Computed values

Ho3Ga8 in Immm, (112) surface by r2SCAN → specific surface energy 0.9 J m⁻²
AgPd7O12 in P2/m, (100) surface by r2SCAN → specific surface energy 1.2 J m⁻²
Ca9La2O12 in P-3m1, (01-11) surface by r2SCAN → specific surface energy 0.7 J m⁻²
K12BiNb3O16 in R3m, (11-20)-oriented surface by r2SCAN → specific surface energy 0.6 J m⁻²
HfNb4C3NH in Cm, (010)-oriented surface by PBEsol → specific surface energy 1.9 J m⁻²
Pd3Pb3Bi4 in I422, (101)-oriented surface by r2SCAN+rVV10 → specific surface energy 0.7 J m⁻²
La3CAs in Pnma, (101)-oriented surface by r2SCAN → specific surface energy 0.7 J m⁻²
W2Be3Si in R-3m, (10-11) surface by r2SCAN → specific surface energy 2.4 J m⁻²
Mg2Ga2Al4O11 in C2/m, (201)-oriented surface by r2SCAN → specific surface energy 1.1 J m⁻²
GeSi7C8 in P63mc, (10-11)-oriented surface by r2SCAN (remark: may be polar) → specific surface energy 3.2 J m⁻²
Li7GaNb8O16 in P-3m1, (01-12)-oriented surface by r2SCAN → specific surface energy 1.7 J m⁻²
BaNiCu4 in P-6m2, (21-31) surface, no spin by r2SCAN → specific surface energy 1.0 J m⁻²
RbCuZrS3 in P21/m, (001)-oriented surface by r2SCAN → specific surface energy 0.3 J m⁻²
HfTi5N5 in C2/m, (101) surface by r2SCAN → specific surface energy 1.7 J m⁻²
Mg3Mo4N8 in P63/mmc, (10-12) surface by r2SCAN → specific surface energy 2.0 J m⁻²
La5YTi6Sb6O36 in C2, (110) surface by r2SCAN → specific surface energy 1.2 J m⁻²
Ag8CuMg15Ga7TiS32 in P1, (011)-oriented surface by r2SCAN → specific surface energy 0.6 J m⁻²
alpha-Sr2V2O7, (001)-oriented surface by r2SCAN → specific surface energy 0.5 J m⁻²
BeGa2O4 in Pnma, (100)-oriented surface by r2SCAN+rVV10 → specific surface energy 1.9 J m⁻²
Sn3As2O in Cm, (101)-oriented surface by r2SCAN → specific surface energy 0.3 J m⁻²
(COS)(CO2)7 in P21, (012)-oriented surface by r2SCAN+rVV10 → specific surface energy 0.1 J m⁻²
NbTeSe in P-3m1, (0001)-oriented surface by r2SCAN+rVV10 → specific surface energy 0.2 J m⁻²
W3MoN6 in P21, (011)-oriented surface by r2SCAN → specific surface energy 2.3 J m⁻²
CrNb2O3 in P4/mmm, (001)-oriented surface by r2SCAN → specific surface energy 1.8 J m⁻²
Co2BeAl in Fm-3m, (100)-oriented surface, ISPIN = 1 by r2SCAN → specific surface energy 3.0 J m⁻²
γ-MoC, (11-20)-oriented surface by r2SCAN → specific surface energy 3.6 J m⁻²
Cu2AlBTe4 in I-4, (110)-oriented surface by r2SCAN → specific surface energy 0.7 J m⁻²
Zr4NiGe in I422, (001) surface, no spin by PBEsol → specific surface energy 1.9 J m⁻²
PtCu3Be4 in Im-3m, (321)-oriented surface by r2SCAN → specific surface energy 1.9 J m⁻²
CaPbS2 in Fd-3m, (100)-oriented surface by r2SCAN+rVV10 → specific surface energy 0.5 J m⁻²
Ca7Cd4Sb4Te5 in P-3m1, (01-15)-oriented surface by r2SCAN+rVV10 (remark: may be polar) → specific surface energy 0.6 J m⁻²
elpasolite Cs2NaInCl6, (110)-oriented surface by r2SCAN+rVV10 → specific surface energy 0.3 J m⁻²